First-principles data

Calculations on the Te primary knock-on atom (PKA) in antimony telluride (Sb₂Te₃) (Bi2Te3-type, 6 Sb nearest neighbours, 140 atoms, 0 K, lattice fixed at r2SCAN+rVV10, PKA launched about 3° off [11-20], 45° away from a bonded neighbour, passing 0.2 Å from the Te atom lying 4.3 Å ahead, one run with an 22.6 eV PKA) with HSE06 on r²SCAN geometries (remark: not checked against measurements) yield a potential energy over the perfect crystal's (at the trajectory's highest frame) of 13.94 eV.